First-principles data

Q: What does r2SCAN meta-GGA give for T-NbO₄Y ([001] axis strained uniaxially by +0.75%)?
A: The theoretical lowest direct band-gap energy E_dir is 4.537 eV.
When unstrained NbO4Y (C2/c) is measured, the optical gap is 4.4 eV (luminescence excitation spectrum).

Task: estimate the PBE0 result for MgCdHg2Se4 (I-42m).
Answer: theoretical lowest direct band-gap energy E_dir 1.704 eV, Voigt–Reuss–Hill shear modulus 16.46 GPa, Young's modulus (Voigt–Reuss–Hill average) 44.52 GPa, stiffness matrix element C11 63.56 GPa, stiffness matrix element C12 44.63 GPa and stiffness matrix element C13 43.93 GPa

Task: estimate the r2SCAN+D4 result for MgCdSSe (P3m1) (at 1 GPa).
Answer: theoretical lowest direct band-gap energy E_dir 1.796 eV

Task: estimate the r2SCAN0 result for Na4ZnAs2 (R-3m) (-1.6% biaxial strain in the (0001) plane).
Answer: theoretical lowest direct band-gap energy E_dir 2.261 eV